Q: What does r2SCAN meta-GGA give for ordered In0.8Ga0.2As0.8Sb0.2 (space group I-4m2) (-0.75% equibiaxial strain in (001))?
A: The lattice constant a is 4.289 Å, the lattice constant c is 30.83 Å, the density is 5.566 g/cm³, the mean distance to the nearest neighbour is 2.617 Å, the shortest distance from Ga to its first shell of neighbours is 2.518 Å and the longest distance from Ga to its first shell of neighbours is 2.518 Å.

Q: What does DFT (PBEsol) give for rock-salt SnTe (space group Fm-3m) (+2% equibiaxial strain in (111))?
A: The lattice constant a is 6.313 Å, the density is 6.509 g/cm³, the mean distance to the nearest neighbour is 3.157 Å, the shortest distance from Sn to its first shell of neighbours is 3.157 Å, the longest distance from Sn to its first shell of neighbours is 3.157 Å and the strain normal to the (111) plane is -2.036 %.
As measured, unstrained SnTe (cubic, Fm-3m) has a = 6.298 Å and a density of 6.45 g/cm³.

Task: estimate the HSE06 hybrid DFT result for ZnLiAs (space group Cmc21).
Answer: lattice constant a 4.158 Å, lattice constant b 7.198 Å, lattice constant c 6.748 Å, density 4.843 g/cm³, mean distance to the nearest neighbour 2.569 Å and mean distance from As to its 7 nearest neighbours 2.589 Å
In experiments on ZnLiAs (zincblende, F-43m), the density is 4.58 g/cm³.

Task: estimate the DFT (PBEsol) result for Pt3Ag2 (space group C2/m).
Answer: lattice constant a 4.777 Å, lattice constant b 2.767 Å, lattice constant c 11.82 Å, density 17.17 g/cm³, mean distance to the nearest neighbour 2.760 Å and mean distance from Ag to its 12 nearest neighbours 2.801 Å